How well do first-principles methods describe Nb2InC MAX phase?

Density. Calculations give 8.21 g/cm³ with r2SCAN meta-GGA, 8.381 g/cm³ with DFT (PBEsol), 8.28 g/cm³ with r2SCAN+rVV10, 8.56 g/cm³ with DFT-LDA and 8.133 g/cm³ with DFT (PBE). Experiment gives 8.3 g/cm³ (theoretical density from lattice parameters) and 8.29 g/cm³ (X-ray diffraction).

Superconducting temperature. Calculations give 0.33 K with r2SCAN meta-GGA, 0 K with anisotropic Eliashberg theory in PBEsol, 0.37 K with r2SCAN, by McMillan's formula, 0.38 K with r2SCAN, by Allen and Dynes formula, 0 K with isotropic Eliashberg theory in PBEsol, 0.3 K with isotropic Eliashberg theory in r2SCAN and 0.4 K with anisotropic Eliashberg theory in r2SCAN. Measurements give 7.5 K.

Band gap. Calculations give 0.00 eV with revTPSS, 0.00 eV with HSE06 hybrid DFT, 0.00 eV with r2SCAN+rVV10, 0.00 eV with DFT (PBEsol), 0.00 eV with optB86b-vdW, 0.00 eV with LDA (VWN), 0.00 eV with PW91, 0.00 eV with TPSS, 0.00 eV with vdW-DF-cx, 0.00 eV with DFT-LDA, 0.00 eV with r2SCAN meta-GGA, 0.00 eV with r2SCAN+SOC, 0.00 eV with revPBE and 0.00 eV with DFT (PBE). Measurements give 0 eV (a metal, no gap).